Within DFT-r2SCAN, O_i in a melt-quenched a-InGaZnO4 model, dT/dt = -3 K/ps during the quench (at a site where it rests at charge 0 as a peroxide ion, with O bonded to Ga at 2.06 Å, In at 2.37 Å, In at 2.44 Å, and O bonded to Ga at 1.86 Å, In at 2.44 Å) (remark: a learned potential made the glass; not checked against measurements, and a related check on crystals missed; the RPA puts such levels lower in energy; one site in one model; includes a lasting rearrangement of the glass) is found to have an Ec − ε(0/2-) of 0.72 eV.